Calculated properties

At the r2SCAN level, tetragonal CeNi2Sb2 in I4/mmm, #139 shows a mass density of 8.23 g cm⁻³, a signed distance to the hull of all other phases (positive above) of 55 meV atom⁻¹, a cohesive energy (E_coh) of 4.31 eV per atom and a D(E_F) of 0.40 per eV per atom. At the PBE level, monoclinic Ca4Ni3C5 in C2/m, #12 shows a mass density of 3.48 g cm⁻³, a signed distance to the hull of all other phases (positive above) of -24 meV atom⁻¹, a cohesive energy (E_coh) of 5.29 eV per atom and a D(E_F) of 0.22 per eV per atom. According to r2SCAN, monoclinic NaLiTiO3 in C2/m, #12 has a mass density of 3.51 g cm⁻³, a signed distance to the hull of all other phases (positive above) of 5 meV atom⁻¹ and a cohesive energy (E_coh) of 5.40 eV per atom. According to r2SCAN, tetragonal VSiB in I41/amd, #141 has a mass density of 5.01 g cm⁻³, a signed distance to the hull of all other phases (positive above) of 28 meV atom⁻¹, a cohesive energy (E_coh) of 5.78 eV per atom and a D(E_F) of 0.25 per eV per atom. Experiment gives VO2 (monoclinic, P21/c) a density of 4.65 g/cm³ (X-ray density). At the r2SCAN+U level, tetragonal VO2 in I4/m, #87 shows a mass density of 3.82 g cm⁻³ and a signed distance to the hull of all other phases (positive above) of 51 meV atom⁻¹. At the r2SCAN level, monoclinic Ba2CuPdO4 in P21/m, #11 shows a mass density of 6.25 g cm⁻³. According to PBE, monoclinic KBaPt2P2 in P21, #4 has a mass density of 7.41 g cm⁻³, a cohesive energy (E_coh) of 4.37 eV per atom and a D(E_F) of 0.41 per eV per atom. At the r2SCAN+U level, cubic Cs2ZnVF6 in Fm-3m, #225 shows a mass density of 5.38 g cm⁻³ and a signed distance to the hull of all other phases (positive above) of 57 meV atom⁻¹. In the lab, ZrNiSn (F-43m) shows a density of 7.81 g/cm³ (MgAgAs type, X-ray density, X-ray powder diffraction). At the r2SCAN level, half-Heusler ZrNiSn shows a mass density of 7.81 g cm⁻³, a signed distance to the hull of all other phases (positive above) of -204 meV atom⁻¹ and a cohesive energy (E_coh) of 5.29 eV per atom. According to r2SCAN+rVV10, cubic CsPaSe3 in Pm-3m, #221 has a mass density of 6.01 g cm⁻³, a signed distance to the hull of all other phases (positive above) of -43 meV atom⁻¹ and a cohesive energy (E_coh) of 4.79 eV per atom. When CuGaS2 (chalcopyrite, I-42d) is measured, the density is 4.38 g/cm³ (298 K). According to r2SCAN, tetragonal CuGaS2 in P-42c, #112 has a mass density of 4.41 g cm⁻³ and a cohesive energy (E_coh) of 3.87 eV per atom. At the r2SCAN+U level, Rb2GeO3 in Cmc21 shows a mass density of 4.01 g cm⁻³. According to r2SCAN, La4NiPtSb4 in P-6m2 has a mass density of 7.47 g cm⁻³, a signed distance to the hull of all other phases (positive above) of 33 meV atom⁻¹, a cohesive energy (E_coh) of 4.91 eV per atom and a D(E_F) of 0.12 per eV per atom. According to r2SCAN+U, rhombohedral Sr3Mn2O6 in R-3m, #166 has a mass density of 4.69 g cm⁻³. According to PBE, monoclinic Ti2O2(BO3) in C2/c, #15 has a mass density of 3.91 g cm⁻³, a signed distance to the hull of all other phases (positive above) of 40 meV atom⁻¹, a cohesive energy (E_coh) of 6.82 eV per atom and a D(E_F) of 0.19 per eV per atom. In experiments on CsYCdSe3 (Cmcm), the density is 5.114 g/cm³ (orthorhombic, 153 K, calculated from X-ray cell). At the r2SCAN+rVV10 level, orthorhombic CsYCdSe3 in Cmcm, #63 shows a mass density of 5.09 g cm⁻³, a signed distance to the hull of all other phases (positive above) of -7 meV atom⁻¹ and a cohesive energy (E_coh) of 4.04 eV per atom. According to r2SCAN, triclinic Cs34Sr7S24 in P1, #1 has a mass density of 3.59 g cm⁻³, a signed distance to the hull of all other phases (positive above) of 34 meV atom⁻¹ and a cohesive energy (E_coh) of 3.10 eV per atom. At the PBE level, monoclinic Cu3Be2B2S7 in C2, #5 (NSP calculation) shows a mass density of 3.63 g cm⁻³, a cohesive energy (E_coh) of 4.24 eV per atom and a D(E_F) of 0.58 per eV per atom. At the r2SCAN+rVV10 level, orthorhombic RbPbCl3 in Pnma, #62 shows a mass density of 4.50 g cm⁻³, a signed distance to the hull of all other phases (positive above) of 46 meV atom⁻¹ and a cohesive energy (E_coh) of 3.35 eV per atom. According to r2SCAN, rhombohedral NaScP2Se6 in R3, #146 has a mass density of 3.74 g cm⁻³, a signed distance to the hull of all other phases (positive above) of -58 meV atom⁻¹ and a cohesive energy (E_coh) of 3.55 eV per atom. According to r2SCAN, B2 VRu in Pm-3m has a mass density of 9.38 g cm⁻³, a signed distance to the hull of all other phases (positive above) of 17 meV atom⁻¹, a cohesive energy (E_coh) of 5.80 eV per atom and a D(E_F) of 0.97 per eV per atom. At the r2SCAN level, Hf2ZrGeO8 in I-42m shows a mass density of 8.27 g cm⁻³, a signed distance to the hull of all other phases (positive above) of 13 meV atom⁻¹ and a cohesive energy (E_coh) of 7.04 eV per atom. At the r2SCAN level, tetragonal Ca2LaGe2Si2 in P-4m2, #115 shows a mass density of 4.23 g cm⁻³, a cohesive energy (E_coh) of 4.31 eV per atom and a D(E_F) of 0.46 per eV per atom. At the r2SCAN+rVV10 level, hexagonal Eu3Be3AsP2 in P-62m, #189 shows a mass density of 6.27 g cm⁻³, a signed distance to the hull of all other phases (positive above) of 28 meV atom⁻¹, a cohesive energy (E_coh) of 4.19 eV per atom and a D(E_F) of 0.63 per eV per atom.